DFT results

Task: estimate the GFN1-xTB (tight binding) result for ordered Ge0.3Si0.7 (Imm2) (+1.6% biaxial strain in the (001) plane) (remark: doubtful: the gap is so narrow that the bands may be inverted).
Answer: m_h* (harmonic average over directions) 0.257 m_e